Simulation summary

## V$_{3}$SSe$_{2}$Te$_{3}$, nanosheet, on the lattice of Pt3SSe2Te3
DFT (LDA) results
spin polarisation in the vicinity of the Fermi level: 81.75 %
largest atomic spin magnetic moment: 1.408 μB

## Fe3NiN [Pm-3m]
DFT-PBEsol results
spin polarisation in the vicinity of the Fermi level: -47.36 %

## Heusler TiCo2Sn [Fm-3m], at 4.5 GPa
LAK results
remark: doubtful: the average over energy may be far from the value at the Fermi level itself, and can even change the other way
spin polarisation in the vicinity of the Fermi level: 98.86 %

## MnFe3Co4 [Cm], +2.4% biaxial strain in the (001) plane
DFT-PBEsol results
spin polarisation in the vicinity of the Fermi level: -35.46 %
largest atomic spin magnetic moment: 2.701 μB
strain energy: 13.54 meV atom⁻¹
mean in-plane stress σ$_{∥}$ (positive = tensile): 8.084 GPa

## CoFe [Fd$\bar{3}$m, no. 227]
DFT-PBEsol results
spin polarisation in the vicinity of the Fermi level: -4.72 %
largest atomic spin magnetic moment: 1.992 μB
energy relative to the ordered R$\bar{3}$m structure: 0.221 meV atom⁻¹
experimental value: Fe0.5Co0.5 (B2, Pm-3m): ordered moment 3 μB (for Fe, ordered alloy, approximate value, polarised neutron diffraction)

## MnSe [P6$_{3}$/mmc, no. 194]
DFT-PBE results
remark: not the ground state
spin polarisation in the vicinity of the Fermi level: 1.36 %
largest atomic spin magnetic moment: 3.815 μB

## Ni [Fd$\bar{3}$m, no. 227]
DFT (LDA) results
spin polarisation in the vicinity of the Fermi level: -55.44 %
largest atomic spin magnetic moment: 0.439 μB
experimental value: Ni (fcc, Fm-3m): ordered moment 0.6 μB (for Ni, 0 K, neutron diffraction)

## HfVTi$_{2}$O$_{8}$ [Cmm2, no. 35], +1% biaxial strain in the (100) plane
optB86b-vdW results
remark: doubtful
spin polarisation in the vicinity of the Fermi level: 90.86 %

## EuSnN$_{2}$ [P3m1, no. 156], -0.8% biaxial strain in the (0001) plane
DFT-PBEsol results
remark: doubtful
spin polarisation in the vicinity of the Fermi level: 89.56 %

## Li8VO6 [R-3], +1.5% biaxial strain in the (0001) plane
DFT-PBEsol results
remark: doubtful
spin polarisation in the vicinity of the Fermi level: 99.68 %

## Ba$_{3}$Ru$_{2}$O$_{7}$ [I4/mmm, no. 139]
DFT-PBEsol results
spin polarisation in the vicinity of the Fermi level: -6.75 %

## MoReTe$_{4}$ [P$\bar{6}$m2, no. 187]
DFT-r2SCAN results
spin polarisation in the vicinity of the Fermi level: 76.44 %

## La$_{2}$MnAlO$_{6}$ [P4/mmm, no. 123], at 12 GPa
vdW-DF-cx results
remark: doubtful
spin polarisation in the vicinity of the Fermi level: -51.66 %
largest atomic spin magnetic moment: 2.882 μB

## PtNiCo$_{3}$ [P3m1, no. 156], on the lattice of PtNiAl3
DFT-PBEsol results
spin polarisation in the vicinity of the Fermi level: -81.17 %
largest atomic spin magnetic moment: 1.958 μB

## VPBr, nanosheet, -1% biaxial strain in its plane
DFT-r2SCAN results
remark: doubtful
spin polarisation in the vicinity of the Fermi level: -42.33 %

## Mg$_{4}$CePtAg$_{2}$ [R$\bar{3}$m, no. 166], -1.5% uniaxial strain along [11-20]
DFT-PBEsol results
spin polarisation in the vicinity of the Fermi level: 62.99 %
largest atomic spin magnetic moment: 0.788 μB
strain energy: 0.882 meV atom⁻¹
uniaxial stress (tension positive): -0.800 GPa